First-principles data

crystal & case & method & remark & result \\
\hline
gas-phase ion-pair formation e⁻ + GeMe(NH2)3 → Ge(NH2)3⁺ + CH3⁻ + e⁻ & - & ωB97M-V//ωB97X-D3(BJ) & not checked against measurements & thermochemical threshold energy at 0 K 9.30 eV \\
Pca2₁ ZrO2 & (001)-oriented film at -1% biaxial strain, lowest unconstrained polarization-switching path found for 32 formula units & HSE06 on r2SCAN+rVV10 geometries & - & theoretical band gap (at the transition state) 5.59 eV \\
bixbyite indium sesquioxide & interstitial Zn (Zn_i), +2 charge state, excluding phonon scattering by free carriers & PBEsol (partly with r2SCAN force constants) + T-matrix and Boltzmann transport & the same calculation in r2SCAN missed its lab check on dopants that give free carriers; the defect's scattering is probably a little low & lattice thermal conductivity at 300 K (1e17 defects/cm³) 12.8 W/(m K); lattice thermal conductivity at 300 K (1e18 defects/cm³) 12.7 W/(m K); lattice thermal conductivity at 300 K (1e19 defects/cm³) 11.8 W/(m K); lattice thermal conductivity at 300 K (1e20 defects/cm³) 8.50 W/(m K) \\
H interstitial in amorphous In-Ga-Zn-O (In:Ga:Zn = 1:1:4) & mean over 5 sites with 3 Zn around the hydroxyl's O, Fermi level at the conduction band minimum, against ½H2 & HSE06 & a learned potential made the glass; not checked against measurements & formation energy (charge +1) -0.73 eV \\